DFT results

Calculations on CuMoO4 [P-1] (at 300 K) with r2SCAN yield a percentage ratio of third-order to harmonic forces under classical thermal sampling of 15, a four-phonon share of heat-carrying phonon scattering in per cent of 18 and a percentage contribution of tunneling to thermal conductivity of 6.
Calculations on Cu2AsPO7 [Cm] with r²SCAN and HSE06 yield a frequency of the strongest IR mode of 1137 cm-1, a maximum IR mode intensity of 1260 km/mol, a sum of infrared (IR) band intensities of 7989 km/mol and an ωLO,max of 1212 cm-1.
With r2SCAN, we obtain for tetragonal Mo7Nb [No. 123] a resistivity temperature coefficient α at 300 K of 0.38 % per K, an electrical resistivity at 77 K of 0.68 micro-ohm cm, a ρ_wire (8 nm, 300 K, best of three axes) of 18 micro-ohm cm, a current-weighted MFP at 300 K of 15 nm, a Drude momentum relaxation time at 300 K of 16 fs and a κel at 300 K from the Wiedemann–Franz relation of 110 W/(m·K).
Calculations on monoclinic As2LaP3 [No. 11] (600 K) with r2SCAN yield a percentage ratio of third-order to harmonic forces under classical thermal sampling of 26, a four-phonon share of heat-carrying phonon scattering in per cent of 31 and a percentage contribution of tunneling to thermal conductivity of 16.
With r2SCAN, we obtain for orthorhombic Ho2O4SeSi [No. 57] (remark: without LO-TO splitting) a highest-frequency Γ mode without LO–TO splitting of 980 cm-1.
Calculations on conduction-band electrons in tetragonal ordered Sr0.5Ca0.5MoO4 [No. 119] with HSE06 + spin-orbit coupling yield a maximum PF/τ at 300 K of 4.4 ×10¹⁰ W/(m K² s), a maximum PF/τ at 600 K of 11 ×10¹⁰ W/(m K² s) and a maximum PF/τ at 900 K of 18 ×10¹⁰ W/(m K² s).
Calculations on tetragonal scandium monogermanide (ScGe) [No. 141] with r2SCAN yield a resistivity temperature coefficient α at 300 K of 0.37 % per K, an electrical resistivity at 77 K of 7.6 micro-ohm cm, a ρ_wire (8 nm, 300 K, best of three axes) of 65 micro-ohm cm, a current-weighted MFP at 300 K of 3.5 nm, a Drude momentum relaxation time at 300 K of 9.6 fs and a κel at 300 K from the Wiedemann–Franz relation of 12 W/(m·K).
Calculations on hole transport in scheelite-type calcium molybdate with HSE06 + spin-orbit coupling yield a Seebeck coefficient at 600 K and a carrier concentration of 1e+18 cm⁻³ of 815 μV K⁻¹, a Seebeck coefficient at 600 K and a carrier concentration of 1e+19 cm⁻³ of 616 μV K⁻¹, a Seebeck coefficient at 600 K and a carrier concentration of 1e+20 cm⁻³ of 418 μV K⁻¹ and a Seebeck coefficient at 600 K and a carrier concentration of 1e+21 cm⁻³ of 222 μV K⁻¹.
With HSE06 + spin-orbit coupling, we obtain for hole transport in rhombohedral LAO a maximum PF/τ at 300 K of 37 ×10¹⁰ W/(m K² s), a maximum PF/τ at 600 K of 70 ×10¹⁰ W/(m K² s) and a maximum PF/τ at 900 K of 87 ×10¹⁰ W/(m K² s).
With r²SCAN+rVV10, we obtain for monoclinic Ga2InSb3 [No. 9] (300 K) a phonon frequency at 50% of cumulative κ_lat (grain size 100 nm) of 53 cm-1 and a phonon frequency at 90% of cumulative κ_lat (grain size 100 nm) of 111 cm-1.
Calculations on the Ni 2p3/2 photoelectron line of cubic nickel germanate (Ni2GeO4) [No. 227] with HSE06 yield a binding energy relative to the valence band maximum of 851.56 eV.
Calculations on Ca4CuP3 [P63/mmc] with r2SCAN yield an ωLO,max of 363 cm-1.